Computed values

Fe2CoGe (P4/mmm) by DFT-r2SCAN -> DOS within ~0.2 eV of E_F 0.633 states/eV per atom, average v_F 4.284 10⁵ m/s, spin polarization near the Fermi level -45.94 %, maximum spin magnetic moment on a single atom 2.899 Bohr magnetons
CaMg3O4 (Cmmm) by DD-r2SCANH -> calculated smallest direct gap 7.386 eV
YZn2SbO6 (R3) by DFT-PBEsol -> lowest zone-center optical phonon frequency (negative if imaginary) 83.64 cm^-1, orientationally averaged electronic relative permittivity ε_r,∞ 4.496, long-wavelength refractive index n_∞ averaged over polarisation directions 2.120, birefringence n_∥ − n_⊥ relative to the optic axis -0.038
Al2CoRh3Ni2 (Fmmm) by DFT-r2SCAN (remark: doubtful: the cell and its end members may not have kept one structure) -> mixing enthalpy with respect to P4/mmm AlCo2Ni and P4/mmm AlRh2Ni -10.52 meV per atom